DFT results

Compound; Case; Method; Result
Mg_5 cluster adsorbed on Al(111); lowest heaped or upright form; r2SCAN+rVV10; "shortest Mg-Mg distance in the cluster 2.96 angstrom; closest contact with a surface Al atom 2.83 angstrom; total Hirshfeld spin moment of the cluster 0.0 μB; E_adh (vs. isolated cluster at its as-adsorbed geometry, positive if bound) 5.68 eV"
a 6-atom Mg cluster on bare Si(100), with buckled dimers (p(2×2)); lowest flat-lying form; r2SCAN+rVV10; "shortest Mg-Mg distance in the cluster 2.94 angstrom; closest contact with a surface Si atom 2.57 angstrom; total Hirshfeld spin moment of the cluster 0.0 μB; E_adh (vs. isolated cluster at its as-adsorbed geometry, positive if bound) 11.44 eV"